Calculations on H₃O⁺-assisted Si–N bond scission by HF in water at a corner Si(OH)-NH unit of the silicon nitride cage cluster Si₄(NH)₆ with its remaining corners capped by H (adduct-free direct pathway, 1 M etchant as a preformed complex, 3 added explicit waters) with ωB97M-V/SMD//B3LYP-D4 (remark: this method missed its lab check; ωB97M-V's Si-N barriers are far below those from measured etch rates) yield a Gibbs energy barrier at 25 °C (largest rise from the reactants or any minimum reached first) of 11.5 kJ/mol and a log10 of the Eyring rate per bond in s⁻¹ (25 °C, 1 mol/L of preassociated etchant) of 10.8.
Calculations on aqueous Ga-As scission with OH⁻ as the etching species (Ga(OH)₂(H₂O)-AsH₂ cluster for GaAs) (no further explicit waters, etchant at 1 mol/L, hydrolysis) with PBE0-D3(BJ)/SMD//B3LYP-D4 (remark: this method missed its lab check; the metal has fewer neighbors than in many solids, so may react far more easily than its film; the metal may hold too few waters; with so few waters the separated reactants lie too high, so the etchant seems too reactive; ωB97M-V's barriers on metals are below measured ones) yield a Gibbs energy barrier at 25 °C (largest rise from the reactants or any minimum reached first) of 91.1 kJ/mol and a log10 of the Eyring rate per bond in s⁻¹ (25 °C, 1 mol/L of etchant) of -3.2.